Computed values

Within HSE06, cubic perovskite BaMoO3 (space group Pm-3m) (+0.5% uniaxial strain along [001]) (remark: without LO-TO splitting) is found to have a highest optical phonon frequency at Γ of 546 1/cm.
AsSbSnSr2 (space group P21/m) was studied in PBEsol (remark: without LO-TO splitting), where its highest optical phonon frequency at Γ equals 190 1/cm.